Computed values

| formula | space group | system | theory | remark | result | observed |
|---|---|---|---|---|---|---|
| CoPtSe4 | C2/m | - | r2SCAN+rVV10 | - | theoretical density 8.267 g/cm³; average nearest-neighbor distance 2.402 Å; unit cell dimension a 10.04 Å; lattice constant b 14.52 Å; unit-cell edge length c 8.016 Å; β (conventional cell) 128.4 deg | - |
| corundum-type In2O3 | R-3c | - | GLLB-SC | doubtful: the differences between the cells may be largely numerical noise or rounding | m_e* 0.23 m0 | In2O3 (cubic, Ia-3): electron mass = 0.3 m_e |
| Na2MoF6 | P-31m | - | PET-OMat-S (machine-learned potential) | - | bulk elastic modulus 43 GPa | - |
| In2Sc3AlN6 | Pm | - | r2SCAN | - | bulk elastic modulus 209 GPa | - |
| Ir6CoSi7 | P4/mmm | - | r2SCAN | - | mean atomic volume 12.7 Å³/atom | - |
| ScCr2Ge2 | I4/mmm | - | PET-OMat-S (machine-learned potential) | - | mean atomic volume 15.9 Å³/atom | - |
| Zr4PtSi4 | C2/m | - | PBEsol | - | mean atomic volume 16.9 Å³/atom | - |
| C20H20F6O4PS12 | P-1 | - | r2SCAN+D3(BJ) | - | frequency of the lowest Γ-point optical mode (negative values denote imaginary frequencies) 36.28 cm-1 | - |
| CaMgCu2As2 | P-3m1 | - | PBEsol+D3(BJ) | - | electronic density of states near the Fermi level (within about 0.2 eV) 0.076 states/eV per atom | - |
| Ti3VO8 | C222 | -1.5% biaxial strain in the (100) plane | PBEsol | - | mean atomic volume 11.0 Å³/atom | - |
| NaSrSbCl6 | P312 | - | BLYP | - | enthalpy of formation -1.90 eV atom⁻¹ | - |
| KAlO2 | Pbca | - | r2SCAN | - | frequency of the lowest Γ-point optical mode (negative values denote imaginary frequencies) 22.07 cm-1; relative permittivity ε_r (electronic contribution, averaged over directions) 2.589; polarization-averaged long-wavelength refractive index 1.609 | refractive index = 1.603 (at 589 nm) |
| La4GeAsTe2 | P2/m | - | r2SCAN | - | electronic density of states near the Fermi level (within about 0.2 eV) 0.327 states/eV per atom | - |
| Ti2NbTe4 | C2/m | +1.5% (001) biaxial strain | PBEsol | - | mean atomic volume 23.5 Å³/atom | - |
| Ti2AlO | P63/mmc | - | HSE06 | - | electronic density of states near the Fermi level (within about 0.2 eV) 0.471 states/eV per atom; isotropic shear modulus μ (Hill approximation) 109.5 GPa; Young's modulus E in the Hill approximation 271.7 GPa; C11 316.0 GPa; C12 83.60 GPa; C13 116.1 GPa | - |
| Sr2SiCN4 | C2/m | - | MACE-MPA-0 (machine-learned potential) | without LO-TO splitting | highest optical phonon frequency at Γ 1951 cm-1 | - |